DFT results

## Hf<sub>2</sub>CN<sub>4</sub> (space group P-3m1, #164)
vdW-DF-cx results
volume: 12.2 Å³/atom